Simulation summary

compound & symmetry & case & method & remark & result & experiment \\
\hline
TiZnAl & P6_3/mmc, no. 194 & -2% axial strain in the [1-100] direction & r²SCAN & - & mean transverse strain 0.483 % & - \\
SrCa3Ru2Ga2 & Cm, no. 8 & sheared by +3.38% between the [010] and [100] axes & HSE03 & - & density of states within about 0.4 eV of the Fermi level 0.586 states/eV per atom; energy relative to the unstrained cell 1.725 meV/atom; shear stress 0.541 GPa & - \\
Hf3TiC2Se2 & P-3m1, no. 164 & - & r²SCAN & - & volume 15 Å³/atom & - \\
ZrTi3O8 & Pm & - & WC & - & electron effective mass 3.84 m_e & - \\
B6P5As & Cm, no. 8 & - & PBEsol & - & formation energy -0.4 eV/atom & - \\
TaFe & Pm-3m, no. 221 & tetrahedral magnetic structure & r²SCAN & - & magnetic moment 0.0 μB/atom & - \\
MnCrP2 & P6_3/mmc, no. 194 & cell parameters taken from MnWP2 & WC & - & magnetic moment 0.4 μB/atom & - \\
Hf3RuRh2 & P4/mmm, no. 123 & - & optB86b-vdW & - & density of states within about 0.2 eV of the Fermi level 0.757 states/eV per atom & - \\
Ba2Al3GaO8 & P3, no. 143 & - & revTPSS & doubtful: it includes the strain energy of another functional's geometry & formation energy -2.9 eV/atom & - \\
Fe7Co5PtNi & P4mm & at 10 GPa & PBEsol & - & calculated band gap 0.0 eV & - \\
Fe2In & P-3m1 & - & HSE06 & - & density of states within about 0.2 eV of the Fermi level 0.339 states/eV per atom; spin polarisation near the Fermi level -46.17 %; largest spin moment on one atom 3.014 μB & - \\
Ca4Ti3O10 & I4/mmm, no. 139 & at a pressure of 10 GPa & HSE06 & - & change in volume -4.979 % & - \\
H4Hg2N2BrCl & Pmm2 & -1.2% biaxial strain in the (001) plane & r²SCAN & - & hole mass (harmonic mean over directions) 0.836 m_e; energy relative to the unstrained cell 0.801 meV/atom; mean in-plane stress, positive in tension -0.560 GPa & - \\
SnZnHf2O6 & R3, no. 146 & - & MS2 & doubtful: it includes the strain energy of another functional's geometry & formation energy -2.6 eV/atom & - \\
TiCu2Al & P4/mmm, no. 123 & - & HISS & - & calculated band gap 0.0 eV & - \\
ScCuOTe & R-3m, no. 166 & - & HSE06 & - & calculated band gap 0.6 eV & - \\
bixbyite yttrium sesquioxide & - & - & LDA (VWN) & - & calculated band gap 4.0 eV & band gap 5.6 eV (approximate value) \\
Y2ScGaN4 & I-4m2, no. 119 & - & r²SCAN & - & formation energy -1.5 eV/atom & - \\
CaTiCl6 & R-3, no. 148 & - & LDA & - & volume 22 Å³/atom & - \\
CaLa2IrO6 & R-3, no. 148 & - & PBEsol & - & lowest optical phonon at the zone centre (negative if imaginary) 102.9 cm⁻¹ & - \\
Si6C5Sn & P3m1 & - & v2-sregTM & - & density of states within about 0.4 eV of the Fermi level 0.237 states/eV per atom & - \\
C10H16N4O4 & P21/c & at 3 GPa & DSH & - & calculated smallest direct gap 6.870 eV & - \\
Fe5B2 & Cmmm, no. 65 & - & mBEEF & - & density of states within about 0.2 eV of the Fermi level 0.429 states/eV per atom; spin polarisation near the Fermi level -0.32 %; largest spin moment on one atom 2.684 μB & - \\
trirutile lithium hexafluorotitanate & - & +0.8% biaxial strain parallel to (100) & G0W0+BSE & - & binding energy of the lowest direct exciton 3.144 eV; energy of the lowest bright exciton 6.382 eV; refractive index at 589 nm with excitons 1.549 & - \\
φ-AgIn2 & - & - & HSE12s & - & calculated band gap 0.0 eV & band gap 0 eV (C16, a metal, no gap) \\
KPtH3 & P6_3/mmc, no. 194 & - & PET-OMat-S (machine-learned potential) & - & lowest optical phonon at the zone centre (negative if imaginary) 39.87 cm⁻¹ & - \\
Hg2BeTe3 & P-3m1, no. 164 & - & LAK & - & volume 27 Å³/atom & - \\
LaCuZnGe2 & I-4m2, no. 119 & cell parameters taken from SrCuZnGe2 & r2SCAN+SOC & - & density of states within about 0.2 eV of the Fermi level 0.425 states/eV per atom & - \\
Pd2MnGa & Fm-3m, no. 225 & - & PBEsol & - & density of states within about 0.2 eV of the Fermi level 0.482 states/eV per atom; mean Fermi velocity 6.534 10⁵ m/s; spin polarisation near the Fermi level -20.27 %; largest spin moment on one atom 3.747 μB & - \\
Pd4Ag5 & Immm & - & PBEsol & - & lowest optical phonon at the zone centre (negative if imaginary) 71.30 cm⁻¹ & - \\
C10H8N2O2 & P21/c & - & LDA & doubtful: it includes the strain energy of another functional's geometry & formation energy -0.3 eV/atom & - \\
CoAu2SnIn & P3m1 & spins ferromagnetic & PBEsol & - & calculated band gap 0.0 eV & - \\